Simulation summary

Titanium replacing aluminum (TiAl) in Al$_7$BN$_8$ in Cm (an ordered alloy, on the 4b site with 4 N neighbours at a mean 1.90 Å) was studied in DD-RSH-CAM, where its nearest-neighbour Ti–N distance, charge state -2 equals 2.01 Å, its magnitude of the Ti displacement from its lattice site for defect charge -2 equals 0.29 Å, its nearest-neighbour Ti–N distance, charge state -4 equals 2.02 Å and its magnitude of the Ti displacement from its lattice site for defect charge -4 equals 0.30 Å.
Within hybrid DFT (HSE06), a titanium interstitial (Ti$_{i}$) in orthorhombic N$_5$Ta$_3$ (remark: this charge state isn't settled) is found to have a nearest-neighbour Ti–N distance, charge state +4 of 2.08 Å, a nearest-neighbour Ti–N distance, charge state +3 of 2.21 Å and a nearest-neighbour Ti–N distance, charge state +2 of 2.23 Å.
Titanium replacing silicon (TiSi) in β-N$_4$Si$_3$ was studied in hybrid DFT (HSE06), where its nearest-neighbour Ti–N distance, charge state 0 equals 1.87 Å, its magnitude of the Ti displacement from its lattice site for defect charge 0 equals 0.08 Å, its nearest-neighbour Ti–N distance, charge state -1 equals 1.93 Å, its magnitude of the Ti displacement from its lattice site for defect charge -1 equals 0.18 Å, its nearest-neighbour Ti–N distance, charge state -2 equals 1.95 Å and its magnitude of the Ti displacement from its lattice site for defect charge -2 equals 0.35 Å.
Titanium replacing aluminum (TiAl) in AlN was studied in hybrid DFT (HSE06), where its nearest-neighbour Ti–N distance, charge state +1 equals 1.91 Å, its magnitude of the Ti displacement from its lattice site for defect charge +1 equals 0.04 Å, its nearest-neighbour Ti–N distance, charge state 0 equals 1.95 Å, its magnitude of the Ti displacement from its lattice site for defect charge 0 equals 0.11 Å, its nearest-neighbour Ti–N distance, charge state -1 equals 2.06 Å and its magnitude of the Ti displacement from its lattice site for defect charge -1 equals 0.24 Å.